triclinic BaMg2(BO3)2 [P-1] by r²SCAN → elastic constant (C24) -19.6 GPa, elastic constant (C25) 2.7 GPa, elastic constant (C26) -11.1 GPa, elastic constant (C34) -12.4 GPa, elastic constant (C35) 7.0 GPa, elastic constant (C36) 11.8 GPa